DFT results

Within DFT (LDA), C7H3ClN2O2 in P-1 (-0.8% uniaxial strain along [010]) is found to have a calculated band gap of 2.57 eV. Pb2HfNbSe6 in P4/mmm was studied in optB86b-vdW, where its calculated band gap equals 0.00 eV. ordered Hf0.25Zr0.5Ti0.25O2 in C222 was studied in GW (G0W0 from r²SCAN), where its calculated band gap equals 4.94 eV. Within TPSSh, Sc2GeSe4 in C2/m is found to have a calculated band gap of 1.02 eV. Zr2N2Te in Immm was studied in DFT-HSE06, where its calculated band gap equals 1.11 eV. Ba2LiAg3Al4 in P-4m2 was studied in DFT-r2SCAN, where its calculated band gap equals 0.00 eV. Within DFT-PBEsol, SiO2 in Cc is found to have a calculated band gap of 5.61 eV. When SiO2 (quartz, P3121) is measured, the band gap is 9.0 eV (approximate). Te in Pm-3m (at 1.5 GPa) was studied in DFT-HSE06, where its calculated band gap equals 0.00 eV. In the lab, Te (trigonal) at ambient pressure shows a band gap of 0.33 eV (thermal gap). Within DFT-PBEsol, Ga7P4Sb3 in R3m (+0.75% biaxial strain in the (11-20) plane) is found to have a calculated band gap of 0.00 eV. La12Pb3Al in P4/mmm was studied in SG4, where its calculated band gap equals 0.00 eV. Within DFT-PBEsol, YCrO3 in Pnma (remark: not the ground state) is found to have a calculated band gap of 0.96 eV. AlGaS2Se in Cmc2_1 (+0.8% biaxial strain in the (010) plane) was studied in DD-r²SCANH, where its calculated band gap equals 3.56 eV. ordered Hf0.75Zr0.25O2 in P-4m2 (-2% biaxial strain in the (110) plane) was studied in DFT-r2SCAN, where its calculated band gap equals 4.80 eV. Within DFT (LDA), V2Mn in I4/mmm is found to have a calculated band gap of 0.00 eV. Within PBEsol0, Pb2Zr3O8 in C2/m is found to have a calculated band gap of 5.12 eV. W6IrRh in Pm-3 was studied in HISS+SOC, where its calculated band gap equals 0.00 eV.